First-principles data

Compound; Case; Theory; Shortest bond from adsorbate O to surface Nb [Å]
atomic O adsorbed on bare Nb(110); coverage 0.81 per nm²; r2SCAN+rVV10; 2.02